Computed values

DD-PBE0 on HSE06 geometries gives a calcium atom occupying a gallium lattice site in wurtzite GaN (charge 0, spin 1/2, about Cs symmetry, nucleus: Ga with 4 N at 1.93 to 1.95 Å, 3.38 Å from the atom with the most spin) (remark: the isotropic part lacks core polarization) an isotropic hyperfine parameter a(⁶⁹Ga) of -12.4 MHz and an anisotropic part (A∥ − a$_{iso}$)/2 of the ⁶⁹Ga hyperfine interaction of 0.52 MHz.